Calculated properties

Formula	Space group	Case	Theory	Remark	Result	observed
bcc In	-	-	LDA	-	average DOS within approximately ±0.2 eV of the Fermi level 0.458 states/eV per atom; mean Fermi velocity ⟨v<sub>F</sub>⟩ 15.19 10⁵ m/s; C<sub>11</sub> 46.60 GPa; C<sub>12</sub> 50.92 GPa; C<sub>44</sub> 10.32 GPa	-
cubic PtMoSi	F-43m	-	r2SCAN	-	average DOS within approximately ±0.2 eV of the Fermi level 1.253 states/eV per atom; mean Fermi velocity ⟨v<sub>F</sub>⟩ 2.407 10⁵ m/s	-
hexagonal Ru<sub>3</sub>LaSi<sub>2</sub>	P6/mmm	external pressure of 12 GPa	PBEsol	-	average DOS within approximately ±0.2 eV of the Fermi level 0.849 states/eV per atom	-
tetragonal NbZrN<sub>2</sub>	P4/mmm	+1.2% (001) biaxial strain	AM05	-	average DOS within approximately ±0.2 eV of the Fermi level 0.464 states/eV per atom	-
tetragonal NiO	P4<sub>2</sub>/mnm	cell parameters taken from ZnO	WC	-	average DOS within approximately ±0.2 eV of the Fermi level 0.857 states/eV per atom; spin polarization near E<sub>F</sub> -74.60 %; maximum local spin moment 1.527 μB	unstrained NiO (rock salt, Fm-3m): ordered moment 2 μB (for Ni)
monoclinic C<sub>7</sub>Sn	Cm	-	GFN1-xTB (tight binding)	doubtful: it relaxed to a cell whose proportions differ from the given one's by over 8%	average DOS within approximately ±0.2 eV of the Fermi level 0.270 states/eV per atom; Hill shear modulus 77.96 GPa; VRH Young's modulus 197.6 GPa; polycrystalline Poisson's ratio ν (Hill average) 0.267; v<sub>L</sub> (polycrystal) 7.272 km s⁻¹; polycrystalline shear wave velocity 4.099 km s⁻¹	-
trigonal FeTe<sub>2</sub>	P-3m1	-	PBE	-	average DOS within approximately ±0.2 eV of the Fermi level 1.139 states/eV per atom; mean Fermi velocity ⟨v<sub>F</sub>⟩ 2.449 10⁵ m/s; spin polarization near E<sub>F</sub> -66.73 %; maximum local spin moment 1.206 μB	-
hexagonal MnB<sub>2</sub>	P6/mmm	-	r2SCAN	not the ground state	average DOS within approximately ±0.2 eV of the Fermi level 0.401 states/eV per atom; mean Fermi velocity ⟨v<sub>F</sub>⟩ 3.400 10⁵ m/s; spin polarization near E<sub>F</sub> 51.60 %; maximum local spin moment 2.983 μB	ordered moment 2.6 μB (for Mn, 77 K)
rhombohedral CoRh	R-3m	-	PBE	-	average DOS within approximately ±0.2 eV of the Fermi level 1.483 states/eV per atom; mean Fermi velocity ⟨v<sub>F</sub>⟩ 3.626 10⁵ m/s; spin polarization near E<sub>F</sub> -20.50 %; maximum local spin moment 1.809 μB	-
cubic AlZnPd	F-43m	-	PBE	-	average DOS within approximately ±0.2 eV of the Fermi level 0.404 states/eV per atom; mean Fermi velocity ⟨v<sub>F</sub>⟩ 10.33 10⁵ m/s; Hill shear modulus 2.79 GPa; VRH Young's modulus 8.29 GPa; C<sub>11</sub> 103.8 GPa; C<sub>12</sub> 96.08 GPa	-
cubic ZrN	-	-	PBE	-	average DOS within approximately ±0.2 eV of the Fermi level 0.332 states/eV per atom; mean Fermi velocity ⟨v<sub>F</sub>⟩ 10.20 10⁵ m/s	-
trigonal AlB<sub>3</sub>N<sub>2</sub>P<sub>2</sub>	P3m1	-	r2SCAN+D3(BJ)	-	average DOS within approximately ±0.2 eV of the Fermi level 0.155 states/eV per atom	-
tetragonal WSe<sub>3</sub>	P4/nmm	-	PW91	doubtful	average DOS within approximately ±0.2 eV of the Fermi level 0.231 states/eV per atom	-
CaF2-type Al<sub>2</sub>Pt	-	-	PBE	-	average DOS within approximately ±0.2 eV of the Fermi level 0.399 states/eV per atom; mean Fermi velocity ⟨v<sub>F</sub>⟩ 9.964 10⁵ m/s; Hill shear modulus 37.77 GPa; VRH Young's modulus 103.0 GPa; C<sub>11</sub> 169.3 GPa; C<sub>12</sub> 103.3 GPa	-
trigonal PdCo<sub>2</sub>Si<sub>6</sub>	P-3m1	-	PW91	-	average DOS within approximately ±0.2 eV of the Fermi level 0.250 states/eV per atom	-
AgCuSn	I4mm	at 16 GPa	PBEsol	-	average DOS within approximately ±0.2 eV of the Fermi level 0.241 states/eV per atom; mean Fermi velocity ⟨v<sub>F</sub>⟩ 11.02 10⁵ m/s	-